Calculated properties

DFT-r2SCAN predicts that cubic Ga16Ir15(331) in Fm-3m has a surface energy of 1.48 J/m². DFT-r2SCAN gives trigonal Zr6Hf2N(0001) in P-3m1 a surface energy of 2.02 J/m². DFT-r2SCAN gives the (310) surface of HgNbO3 in Pm-3m (remark: perhaps lowered by a distortion) a surface energy of 0.27 J/m². DFT-r2SCAN predicts that the (130) surface of Ti2TaC3 in Immm has a surface energy of 1.69 J/m². DFT-r2SCAN predicts that the (10-11) surface of InAlO3 in R-3 has a surface energy of 1.50 J/m². DFT-r2SCAN predicts that triclinic WNb11Ga3MnO36(001) in P1 has a surface energy of 0.59 J/m². DFT-r2SCAN predicts that orthorhombic Hg2MgCs2Te4(001) in Ibam has a surface energy of 0.20 J/m². DFT-PBEsol predicts that monoclinic Al7Ti3(100) in C2/m has a surface energy of 1.59 J/m². DFT-r2SCAN gives the (101) surface of ZnTiNb2O8 in P-4m2 a surface energy of 0.77 J/m². r2SCAN+rVV10 predicts that triclinic VHgO3(01-1) in P-1 has a surface energy of 0.41 J/m². DFT-r2SCAN predicts that monoclinic Sn5Ni3Co2Zr4Sc(31-1) in C2 has a surface energy of 1.70 J/m². DFT-r2SCAN gives monoclinic HfSi2O6(100) in C2/c a surface energy of 1.12 J/m². r2SCAN+rVV10 predicts that monoclinic MgY3ONSe3(112) in P21/m has a surface energy of 0.85 J/m². DFT-r2SCAN gives trigonal Mg9W12O2H2S24Br16(0001) in P3 (alternative slab cut) (remark: may be polar) a surface energy of 0.04 J/m². DFT-r2SCAN gives tetragonal Zn12Y(100) in I4/mmm a surface energy of 1.17 J/m². r2SCAN+rVV10 predicts that cubic VAg3Te4(111) in P-43m (remark: may be polar) has a surface energy of 0.48 J/m². DFT-r2SCAN gives cubic cesium tellurium iodide(331) in Fm-3m (remark: perhaps lowered by a distortion) a surface energy of 0.08 J/m². r2SCAN+rVV10 gives tetragonal Ba2O(201) in P4/nmm a surface energy of 0.37 J/m². DFT-r2SCAN gives the (100) surface of LiSr2Mg2AlN4 in P21/m a surface energy of 1.17 J/m². r2SCAN+rVV10 predicts that cubic LaSr3AsSe3(100) in I-43m has a surface energy of 0.55 J/m². DFT-r2SCAN gives orthorhombic AlY3O6(010) in Pnma a surface energy of 1.38 J/m². DFT-r2SCAN gives trigonal Na3Ge5TaO14(21-31) in P321 (remark: perhaps lowered by a distortion) a surface energy of 1.13 J/m². DFT-r2SCAN gives tetragonal AlPtSi(112) in P42/mmc a surface energy of 1.52 J/m². DFT-r2SCAN gives the (010) surface of Hf5ZrN5 in C2/m a surface energy of 1.68 J/m². DFT-r2SCAN gives the (310) surface of Sc2InGa2 in P4/mbm a surface energy of 1.23 J/m². DFT-r2SCAN gives orthorhombic In4Pt2Zr5(100) in Pnma a surface energy of 1.63 J/m². DFT-r2SCAN predicts that PbZr2C MAX phase(10-12) has a surface energy of 1.67 J/m². DFT-r2SCAN predicts that the (001) surface of Mo3NiPt2 in P21/m (no spin) has a surface energy of 2.40 J/m². DFT-r2SCAN gives rhombohedral RuW3Hf2(21-31) in R-3m a surface energy of 3.11 J/m². r2SCAN+U+rVV10 predicts that tetragonal titanium tetrafluoride(111) in I41/a has a surface energy of 0.33 J/m². r2SCAN+rVV10 gives orthorhombic Al2CdSiP4(100) in Pmn21 a surface energy of 0.98 J/m². r2SCAN+rVV10 gives cubic In2Hg3Te2O12(211) in Pn-3 (remark: may be polar) a surface energy of 1.30 J/m².